First-principles data

amorphous Ga2O3 (a-Ga2O3), O atom (bonded to 3 Ga; 2.67 Å from the defect) at an O vacancy holding one H (charge +1; as H on metal; the missing O was bonded to 3 Ga; nearest metals Ga at 1.8 Å, Ga at 2.2 Å, Ga at 2.3 Å, Ga at 3.1 Å and Ga at 3.6 Å) by r²SCAN (remark: not checked against measurements; a learned potential made the glass; without the cell's charged background, about 0.2 eV higher per unit of positive charge; with the core hole its sign may differ) → O 1s BE shift (initial state only) vs. mean O BE of the defect-free film 0.56 eV, defect-induced initial-state shift in the O 1s binding energy of the same atom 0.29 eV